DFT-r2SCAN run on a-InGaO (In:Ga = 1:1), Ga atom (bonded to 4 O; to 5 O without the defect; 2.32 Å from the defect) at an O vacancy (charge +2; the missing O was bonded to 1 In and 3 Ga; nearest metals In at 2.0 Å, Ga at 2.3 Å, Ga at 2.5 Å, Ga at 2.6 Å and Ga at 2.9 Å) (remark: not checked against measurements; a learned potential made the glass; without the cell's charged background, about 0.2 eV higher per unit of positive charge; with the core hole its sign may differ) finished: initial-state Ga 1s core-level binding energy shift relative to the Ga average in the defect-free film = 0.21 eV, initial-state Ga 1s core-level binding energy shift relative to the same atom in the defect-free structure = 0.10 eV
DFT-r2SCAN run on amorphous InGaZnO_x (In/Ga/Zn molar ratio 5/1/3), Ga atom (neighbours O at 1.80, 1.88, 1.88 and 1.92 Å; nearest metal In at 2.91 Å), defect-free, quenched sample 1 (remark: not checked against measurements; a learned potential made the glass) finished: initial-state Ga 1s core-level binding energy shift relative to the Ga average in the defect-free film = 0.20 eV
DFT-r2SCAN run on amorphous InGaZnO4 (cooled at 3 K/ps), Ga atom (bonded to 4 O; 3.47 Å from the defect) at interstitial H (charge +1; as a hydroxyl; nearest metals Zn at 2.5 Å, Zn at 2.6 Å, In at 2.7 Å, Zn at 2.9 Å and Zn at 3.0 Å) (remark: not checked against measurements; a learned potential made the glass; without the cell's charged background, about 0.2 eV higher per unit of positive charge; with the core hole its sign may differ) finished: initial-state Ga 1s core-level binding energy shift relative to the Ga average in the defect-free film = 0.16 eV, initial-state Ga 1s core-level binding energy shift relative to the same atom in the defect-free structure = 0.07 eV
DFT-r2SCAN run on amorphous In-Ga oxide (In:Ga = 1:2), Ga atom (bonded to 4 O; to 5 O without the defect; 2.03 Å from the defect) at an O vacancy holding one H (charge +1; as H on metal; the missing O was bonded to 1 In and 2 Ga; nearest metals Ga at 1.9 Å, Ga at 2.0 Å, In at 2.3 Å, In at 3.3 Å and Ga at 3.5 Å) (remark: not checked against measurements; a learned potential made the glass; without the cell's charged background, about 0.2 eV higher per unit of positive charge; with the core hole its sign may differ) finished: initial-state Ga 1s core-level binding energy shift relative to the Ga average in the defect-free film = 0.62 eV, initial-state Ga 1s core-level binding energy shift relative to the same atom in the defect-free structure = 0.51 eV
DFT-r2SCAN run on amorphous In-Ga oxide (In:Ga = 2:1), Ga atom (bonded to 5 O; 3.67 Å from the defect) at an O vacancy holding one H (charge +1; as H on metal; the missing O was bonded to 3 In and 1 Ga; nearest metals In at 2.1 Å, Ga at 2.1 Å, In at 2.4 Å, In at 2.6 Å and In at 3.3 Å) (remark: not checked against measurements; a learned potential made the glass; without the cell's charged background, about 0.2 eV higher per unit of positive charge; with the core hole its sign may differ) finished: initial-state Ga 1s core-level binding energy shift relative to the Ga average in the defect-free film = -0.08 eV, initial-state Ga 1s core-level binding energy shift relative to the same atom in the defect-free structure = 0.12 eV
DFT-r2SCAN run on Ga2O3 with an amorphous structure, Ga atom (bonded to 4 O; 3.98 Å from the defect) at interstitial H (charge -1; as H on metal; nearest metals Ga at 1.6 Å, Ga at 2.2 Å, Ga at 2.5 Å, Ga at 2.6 Å and Ga at 3.2 Å) (remark: not checked against measurements; a learned potential made the glass; usually not the lowest form at this charge; includes a lasting rearrangement of the glass; without the cell's charged background, about 0.2 eV higher per unit of positive charge; with the core hole its sign may differ) finished: initial-state Ga 1s core-level binding energy shift relative to the Ga average in the defect-free film = -0.08 eV, initial-state Ga 1s core-level binding energy shift relative to the same atom in the defect-free structure = -0.47 eV
DFT-r2SCAN run on amorphous InGaZnO_x (In/Ga/Zn molar ratio 4/2/3), Ga atom (bonded to 5 O; 2.48 Å from the defect) at interstitial H (charge +1; as a hydroxyl; nearest metals Zn at 2.3 Å, In at 2.4 Å, Ga at 2.5 Å, Zn at 2.7 Å and In at 3.0 Å) (remark: not checked against measurements; a learned potential made the glass; includes a lasting rearrangement of the glass; without the cell's charged background, about 0.2 eV higher per unit of positive charge; with the core hole its sign may differ) finished: initial-state Ga 1s core-level binding energy shift relative to the Ga average in the defect-free film = -0.28 eV, initial-state Ga 1s core-level binding energy shift relative to the same atom in the defect-free structure = -0.03 eV
DFT-r2SCAN run on amorphous InGaZnO_x (In/Ga/Zn molar ratio 1/1/4), Ga atom (bonded to 4 O; 3.99 Å from the defect) at interstitial H (charge -1; as H on metal; nearest metals Zn at 1.6 Å, Zn at 1.7 Å, Zn at 2.9 Å, Ga at 3.2 Å and In at 3.5 Å) (remark: not checked against measurements; a learned potential made the glass; usually not the lowest form at this charge; includes a lasting rearrangement of the glass; without the cell's charged background, about 0.2 eV higher per unit of positive charge; with the core hole its sign may differ) finished: initial-state Ga 1s core-level binding energy shift relative to the Ga average in the defect-free film = 0.44 eV, initial-state Ga 1s core-level binding energy shift relative to the same atom in the defect-free structure = -0.33 eV
DFT-r2SCAN run on amorphous InGaZnO_x (In/Ga/Zn molar ratio 1/3/2), Ga atom (with a share of the trapped electrons; neighbours O at 1.83, 1.97 and 2.02 Å; nearest metal In at 2.64 Å; 2.2 Å from the defect) at an O vacancy holding one H (charge -1; as H on metal; the missing O was bonded to 1 In and 3 Ga; nearest metals Ga at 1.8 Å, Ga at 2.2 Å, In at 2.2 Å, Ga at 2.4 Å and Ga at 3.0 Å) (remark: not checked against measurements; a learned potential made the glass; metals trap two of the electrons, and in HSE06 such forms are almost never as stable as charge +1; includes a lasting rearrangement of the glass; without the cell's charged background, about 0.2 eV higher per unit of positive charge; with the core hole its sign may differ) finished: initial-state Ga 1s core-level binding energy shift relative to the Ga average in the defect-free film = 0.10 eV, initial-state Ga 1s core-level binding energy shift relative to the same atom in the defect-free structure = 0.15 eV
DFT-r2SCAN run on amorphous InGaZnO_x (In/Ga/Zn molar ratio 1/2/1), Ga atom (bonded to 4 O; 2.55 Å from the defect) (the higher in shift of 2 such) at interstitial H (charge +1; as a hydroxyl; nearest metals Ga at 2.5 Å, Ga at 2.5 Å, In at 2.6 Å, Ga at 2.9 Å and Ga at 3.3 Å) (remark: not checked against measurements; a learned potential made the glass; without the cell's charged background, about 0.2 eV higher per unit of positive charge; with the core hole its sign may differ) finished: initial-state Ga 1s core-level binding energy shift relative to the Ga average in the defect-free film = 0.14 eV, initial-state Ga 1s core-level binding energy shift relative to the same atom in the defect-free structure = 0.07 eV
DFT-r2SCAN run on amorphous InGaZnO_x (In/Ga/Zn molar ratio 1/3/6), Ga atom (bonded to 4 O; 3.47 Å from the defect) at interstitial H (charge -1; as H on metal; nearest metals Zn at 1.7 Å, In at 1.8 Å, In at 2.7 Å, Zn at 3.3 Å and In at 3.4 Å) (remark: not checked against measurements; a learned potential made the glass; usually not the lowest form at this charge; without the cell's charged background, about 0.2 eV higher per unit of positive charge; with the core hole its sign may differ) finished: initial-state Ga 1s core-level binding energy shift relative to the Ga average in the defect-free film = 0.00 eV, initial-state Ga 1s core-level binding energy shift relative to the same atom in the defect-free structure = -0.43 eV
DFT-r2SCAN run on amorphous In-Ga-Zn oxide (In:Ga:Zn = 3:1:2), Ga atom (bonded to 5 O; 2.98 Å from the defect) at interstitial H (charge -1; as a hydroxyl; nearest metals Zn at 2.2 Å, In at 2.4 Å, In at 2.6 Å, In at 2.7 Å and Ga at 3.0 Å) (remark: not checked against measurements; a learned potential made the glass; metals trap two of the electrons, and in HSE06 such forms are almost never as stable as charge +1; without the cell's charged background, about 0.2 eV higher per unit of positive charge; with the core hole its sign may differ) finished: initial-state Ga 1s core-level binding energy shift relative to the Ga average in the defect-free film = 0.22 eV, initial-state Ga 1s core-level binding energy shift relative to the same atom in the defect-free structure = -0.18 eV
DFT-r2SCAN run on amorphous InGaZnO_x (In/Ga/Zn molar ratio 1/4/1), Ga atom (bonded to 5 O; 3.39 Å from the defect) at interstitial H (charge -1; as H on metal; nearest metals Ga at 1.6 Å, Ga at 2.5 Å, In at 2.7 Å, Ga at 2.9 Å and Ga at 3.4 Å) (remark: not checked against measurements; a learned potential made the glass; usually not the lowest form at this charge; without the cell's charged background, about 0.2 eV higher per unit of positive charge; with the core hole its sign may differ) finished: initial-state Ga 1s core-level binding energy shift relative to the Ga average in the defect-free film = -0.34 eV, initial-state Ga 1s core-level binding energy shift relative to the same atom in the defect-free structure = 0.01 eV